Calculated properties

## Be2Hg4Te5Se (Cm)
r²SCAN results
E_f: -0.30 eV per atom